Simulation summary

CH3OH(a) → CH2OH(a) + H(a) on Ru(0001) precovered with 0.6 p-cymene/nm² (1.59 nm² cell, cymene: p-cymene) was studied in optB88-vdW//rev-vdW-DF2 (remark: the same calculation in rev-vdW-DF2 missed its lab check on clean surfaces' barriers; the clean surface's cell may differ in width), where its change in transition-state energy from the clean surface, with both energies relative to the gas equals 0.07 eV.

Within rev-vdW-DF2, HCO adsorbed on the Mo(321) surface with 2.4 preadsorbed Cp ligands per nm² (supercell area of 1.67 nm²) (remark: the layer rearranges into a lower form than its reference) is found to have a net QTAIM charge on the adsorbate of -1.19 e, a change in surface work function after adsorption of 0.05 eV and a harmonic ν_max of the adsorbate of 2870 1/cm.

Within HSE06, Y on Hf's site next to interstitial Li in monoclinic HfO2 (P21/c) (charge +1, spin 1/2, about C1 symmetry, nucleus: O with 2 Hf at 2.01 to 2.09 Å and 1 Y at 2.16 Å, 2.9 Å from the atom with the most spin) (remark: a lower, rearranged state exists) is found to have a ¹⁷O hyperfine coupling (A_xx + A_yy + A_zz)/3 of -4.09 MHz, a uniaxial hyperfine constant b of the oxygen-17 nucleus (A∥ = a + 2b) of -4.30 MHz, a ¹⁷O quadrupole coupling constant of 1.33 MHz, an asymmetry of the EFG tensor of 0.21, a spin-up minus spin-down electron count in the atom's Voronoi cell of 0.024 electrons and a s-orbital spin population in the atom's PAW sphere of 0.001 electrons.

V_Al + 3 H near the a-Al2O3/a-InGaZnO4 interface (within non-crystalline Al2O3, 1.8 Å from interface no. 1) was studied in r²SCAN (remark: one site in one model; this method missed its lab check), where its O–H bond length in charge state 0 equals 0.965 Å, its harmonic ν(O-H) at charge state 0 equals 3722 1/cm, its O-H stretching-mode wavenumber including anharmonicity, charge state 0 equals 3527 1/cm, its O-D stretch frequency in the harmonic approximation, charge state 0 equals 2709 1/cm and its anharmonic O-D stretching frequency, charge state 0 equals 2606 1/cm.

Within PBEsol on r2SCAN geometries, a Pt_Al center in cubic Mo3Al (#223) (remark: not checked against measurements) is found to have a heat of solution of platinum (references: bulk Pt and bulk Al) of 0.59 eV.

Within rev-vdW-DF2, the surface reaction Hf(NH2)Br_ads → HfBr_ads + NH2_ads at the Hf/N-terminated (100) surface of HfN is found to have a Hf-N separation at the saddle point for the dissociating bond of 3.22 Å, an abs(ν_imag) at the TS, rigid slab of 133 1/cm, a Q_ads^TS (Bader, net) of -0.65 e and a ΔZPE‡ (forward) of -0.01 eV.

Within r2SCAN+rVV10 + transition-state theory with a kT/h prefactor, an O vacancy near the interface of SiO2 on the polar faces of GaN (1.1 Å into the amorphous SiO2 from interface 2, the N face, (000-1), of GaN against SiO2, total charge 0, reaction: Si-Si + HF → Si-F + H-Si) (remark: one path at one site in one model; more than one step, with one saddle converged; not checked against measurements) is found to have a log10(k_f/s⁻¹) with zero-point energy correction at 125 °C of -8.8, a log10(k_f/s⁻¹) with zero-point energy correction at 400 °C of 0.3, a log10 of the ZPE-corrected reverse rate constant in s⁻¹ at 125 °C of -9.3 and a log10 of the ZPE-corrected reverse rate constant in s⁻¹ at 400 °C of 0.0.

A C atom (bonded to N and 2 C; one of 2 alike) of intact adsorbed benzotriazole on clean CoSi2(111) surface with Si–Co–Si trilayer termination (coverage 0.91 × 10¹⁴ cm⁻²) was studied in r2SCAN on r2SCAN+rVV10 geometries, where its Bader charge on C in the ground state equals 0.45 e, its atoms-in-molecules (AIM) charge on C with the core vacancy present and its charge counted equals -0.81 e, its Bader electron gain ΔN of the adsorbate in response to core ionization (overestimates the transferred charge) equals 0.83 and its CLS_max − CLS_min for C 1s over like atoms (initial state) equals 0.27 eV.